Simulation summary

Rb2LiScCl6 (Fm-3m) | r²SCAN | net magnetic moment μ 0.0 Bohr magnetons per atom
Cu6YLaS8 (Cm) | r²SCAN | net magnetic moment μ 0.0 Bohr magnetons per atom
Cr7Li17O24 (P1) | r²SCAN (remark: the magnetic order is undecided) | net magnetic moment μ 0.2 Bohr magnetons per atom
magnesium diazide (Mg(N3)2) (I4_1/amd) | r²SCAN | net magnetic moment μ 0.0 Bohr magnetons per atom
YbLiSb (P-62m) | r²SCAN | net magnetic moment μ 0.0 Bohr magnetons per atom
MgNaSb (P4/nmm) | r2SCAN+rVV10 | net magnetic moment μ 0.0 Bohr magnetons per atom
Hf2Si2SeS (P4/nmm) | r²SCAN | net magnetic moment μ 0.0 Bohr magnetons per atom
IrRuNa2O6 (R-3) | r2SCAN+rVV10 | net magnetic moment μ 0.0 Bohr magnetons per atom
EuRbAs2O7 (P1) | r²SCAN (remark: the magnetic order is undecided) | net magnetic moment μ 0.5 Bohr magnetons per atom
GaFeK2O4 (P1) | r2SCAN+rVV10 | net magnetic moment μ 0.0 Bohr magnetons per atom
AlGaN2 (P3m1) | GGA-PBE | net magnetic moment μ 0.0 Bohr magnetons per atom
W3Mo2Cl15 (R-3) | r2SCAN+U+rVV10 | net magnetic moment μ 0.0 Bohr magnetons per atom
ThPrSbSe (R3m) | r2SCAN+rVV10 (remark: 4f moments left out) | net magnetic moment μ 0.0 Bohr magnetons per atom
IrBS3 (P-31m) | r²SCAN | net magnetic moment μ 0.0 Bohr magnetons per atom
SnMg2S4 (I-42m) | r²SCAN | net magnetic moment μ 0.0 Bohr magnetons per atom
CrLiB2O5 (P-1) | r2SCAN+U | net magnetic moment μ 0.0 Bohr magnetons per atom
BaCs2P2O7 (R-3m) | HSE | net magnetic moment μ 0.0 Bohr magnetons per atom
LiAlSi2O6 (Ibam) | r²SCAN | net magnetic moment μ 0.0 Bohr magnetons per atom
K2RuSbO6 (R3) | r²SCAN | net magnetic moment μ 0.0 Bohr magnetons per atom
GaPtZrLi (F-43m) | r²SCAN | net magnetic moment μ 0.0 Bohr magnetons per atom
NiRbO2 (Cmcm) | r2SCAN+rVV10 (remark: the magnetic order is undecided) | net magnetic moment μ 0.0 Bohr magnetons per atom
CoCa2O3 (Fddd) | r2SCAN+U (remark: the magnetic order is undecided) | net magnetic moment μ 0.5 Bohr magnetons per atom
BiAu3I6 (P-31m) | r2SCAN+rVV10 | net magnetic moment μ 0.0 Bohr magnetons per atom
Ti3Te4 (R-3m) | r2SCAN+rVV10 | net magnetic moment μ 0.0 Bohr magnetons per atom